Formula	Space group	System	Method	Remark	Result
CdHg6SeTe4S2	Cm	-	PBEsol	-	transverse elastic wave velocity in the polycrystal 1.378 km/s; ΘD (elastic) 147.5 K
CsMnF4	P4/n	Ni_Mn center, on 1 of 4 sublattice sites	PBEsol	-	ΔE_sub 2.9 eV
Ni2AuSn2	P3m1	(11-20) surface, 8.5 Å thin film	HSE06	-	DOS within ~0.2 eV of EF 0.427 states/eV per atom
RhAu2Zn3	P4/mmm	-	PET-OMat-S (machine-learned potential)	-	elastic stiffness constant C44 45.72 GPa; Poisson's ratio νH in the Hill approximation 0.374; longitudinal acoustic velocity (polycrystalline average) 3.667 km/s; transverse elastic wave velocity in the polycrystal 1.646 km/s; ΘD (elastic) 222.2 K
Sr4Se3	C2/m	-	PET-OMAD-S (machine-learned potential)	-	average volume per atom 34 Å³ per atom
Y2Rh2Zn	Immm	(010) surface, 8.7 Å thin film	HSE03	doubtful: it includes the strain energy of another functional's geometry	surface energy per unit area 1.4 J m⁻²
NbVFe2	P4/mmm	(110) surface, 5.9 Å thin film	PBEsol+DMFT	-	maximum PM-phase persistent d-shell moment 0.637 μ_B; max. d-shell μ_inst 1.952 μ_B; quasiparticle mass enhancement 1.627
Ni5Ga2Sb	I4/mmm	-	rMS-RPBEl	doubtful: it includes the strain energy of another functional's geometry	formation enthalpy -0.3 eV/atom